1. α-gallium nitride, nearest-neighbor Mn_Ga–O_N pair, charge 0, spin 5/2, about Cs symmetry, nucleus: Ga with 4 N at 1.90 to 1.96 Å, 3.19 Å from the atom with the most spin, mean of 2 alike: r²SCAN on HSE06 geometries nuclear quadrupole coupling constant (NQCC) of gallium-69 -10.8 MHz, site spin magnetisation (Voronoi-cell integration) 0.012 electrons